Cd3Be2SSe4 [R3m, No. 160]
functional: vdW-DF3-opt1
computed energy band gap: 0.78 eV

In3Al2Bi2 [C2/m, No. 12], lattice fixed to that of In3Ga2Bi2
functional: LDA
computed energy band gap: 0.00 eV

calcium metaniobate [C2/m, No. 12], biaxially strained by -0.5% in the (001) plane
functional: BEEF-vdW
computed energy band gap: 3.80 eV

CaMgZn2Al2 [P-3m1, No. 164]
functional: HSE06
computed energy band gap: 0.00 eV

GaAlAsSb [P3m1, No. 156], at a pressure of 6 GPa
functional: HSE06
computed energy band gap: 1.12 eV

B2NP [P-4m2], +2.4% biaxial strain in the (110) plane, other dimensions held
functional: LDA
computed energy band gap: 0.96 eV

Be3Hg5S6Se2 [P3m1, No. 156]
functional: r2SCAN+rVV10+SOC
remark: doubtful: so small a gap may close between the k-points
computed energy band gap: 0.08 eV

Zr4Fe2Pd2Bi3Sb [C2]
functional: M05-2X
computed energy band gap: 2.96 eV

KRbBi2S4 [C2, No. 5]
functional: DSH
computed energy band gap: 3.00 eV

LaBiTiAlO6 [R3, No. 146]
functional: HSE03
computed energy band gap: 1.47 eV

InAl2NP2 [I-4m2], +0.75% shear strain between [100] and [001]
functional: B3LYP
computed energy band gap: 1.55 eV

V3Mo [Cmcm]
functional: r2SCAN
computed energy band gap: 0.00 eV

Sr2Bi2O7 [Imma], -1.6% uniaxial strain along [001]
functional: M06-SX
computed energy band gap: 2.27 eV

Sc2Co3Ga [R-3m, No. 166], at a pressure of 2.5 GPa
functional: HSE06
computed energy band gap: 0.00 eV

ScCa2BiO6 [R3], +3.38% shear strain between [0001] and [11-20]
functional: GW (G0W0 from HSE06)
computed energy band gap: 4.65 eV

ZrMoSe4 [C2/m, No. 12]
functional: HSE06
computed energy band gap: 0.00 eV

rhombohedral aluminium carbide [R-3m, No. 166], biaxially strained by +2% in the (10-10) plane, cell otherwise fixed
functional: DD-r2SCANH
computed energy band gap: 2.23 eV
expt.: unstrained Al4C3 (R-3m): band gap = 3.0 eV (approximate value)

Na2WOCl5 [I4mm, No. 107]
functional: HSEsol
computed energy band gap: 0.00 eV

RuCuBi2O6 [R3], at 4 GPa
functional: r2SCAN
remark: not the ground state; doubtful: so small a gap may close between the k-points
computed energy band gap: 0.05 eV

NbZrAg [I4mm, No. 107], lattice fixed to that of HfZrAg
functional: PBEsol
computed energy band gap: 0.00 eV

Zn2SnTe2Se2 [P2, No. 3], at a pressure of 2 GPa
functional: MS2
remark: doubtful: the gap is so narrow that the bands may be crossed or inverted
computed energy band gap: 0.09 eV

silyl bromide [Cmc21, No. 36], at a pressure of 4 GPa
functional: PBE0
computed energy band gap: 6.14 eV

IGZO [R3m, No. 160], +0.75% strain applied along the [1-100] axis
functional: HSE06
computed energy band gap: 2.98 eV
expt.: unstrained InGaZnO4 (R-3m): band gap = 3.5 eV (single crystal)

Mg3Hg3S4Se2 [P4mm, No. 99]
functional: HSE06
computed energy band gap: 0.00 eV

indium tantalate [C2/m, No. 12], +0.75% strain applied along the [010] axis
functional: HSE06
computed energy band gap: 5.18 eV

TlGeSbBr6 [P312, No. 149]
functional: DD-r2SCANH
computed energy band gap: 3.32 eV

caesium hexafluorosilicate [Fm-3m, No. 225]
functional: LDA
computed energy band gap: 7.45 eV

ordered Ba0.5Ca0.5F2 [Cmc21, No. 36]
functional: r2SCAN
computed energy band gap: 7.14 eV

Li2Ga2Se3Te [C2]
functional: PBEsol
computed energy band gap: 1.96 eV

In2GaAlSb4 [P-4m2, No. 115]
functional: BEEF-vdW
computed energy band gap: 0.00 eV

CaPb2TeO6 [C2/m, No. 12]
functional: HSE06
computed energy band gap: 3.63 eV

Ba3HfZr2O9 [P-3m1, No. 164]
functional: PBEsol
computed energy band gap: 3.29 eV